[r²SCAN] CdHgZn6Te8 (cadmium mercury zinc telluride) (Cm), +1.5% uniaxial strain parallel to [010]: hole eff. mass (directional harmonic avg.) = 0.276 m_e, E(ε) − E(0) = 1.125 meV per atom, σ_uniaxial (tensile > 0) = 0.815 GPa
[r²SCAN] Ge4HfNb4Ti2Zr (Amm2), pressurized to 4 GPa: volume per atom = 17.3 A^3/atom
[MACE-MPA-0 (machine-learned potential)] Ba2NiAl (R3m) (remark: without LO-TO splitting): top zone-centre optical mode = 214 1/cm
[HSE06] Cd3MgS3Se (P4/mmm) (remark: doubtful: it includes the strain energy of another functional's geometry): E_f = -0.80 eV per atom